First-principles data

formula; symmetry; system; method; remark; ⁶⁹Ga nuclear quadrupole coupling eQV_zz/h [MHz]
wurtzite GaN; P63mc; V_N-Fe_Ga associate, charge +3, spin 5/2, about C3v symmetry, nucleus: Ga with 4 N at 1.91 to 2.00 Å and 1 Fe at 2.71 Å, 2.71 Å from the atom with the most spin, mean of 3 alike; PBEsol on HSE06 geometries; the sign means little, as η is near 1; 21.8